Simulation summary

Formula  System  Functional  Remark  log10 k_fwd (s⁻¹) at 200 °C  log10 k_fwd (s⁻¹) at 300 °C  log10 k_fwd (s⁻¹) at 400 °C
conversion of adsorbed (CH3)2NNH2 to adsorbed CH3N(CH2)NH2 plus adsorbed hydrogen on Rh(111) covered beforehand by 1.3 hfac per nm²  1.57 nm² cell, hfac: hexafluoroacetylacetonate  harmonic transition-state theory on optB88-vdW//rev-vdW-DF2  the same calculation in rev-vdW-DF2 missed its lab check on clean surfaces' barriers; may be too fast, as any rise to the separated fragments isn't counted  5.5  6.8  7.7